Computed values

Within r²SCAN, Ga2In2Sr3BaO10 (space group P1) (remark: doubtful: it includes the strain energy of another functional's geometry) is found to have a mixing enthalpy with respect to Ima2 Ba2InGaO5 and Ima2 Sr2InGaO5 of 3.471 meV/atom.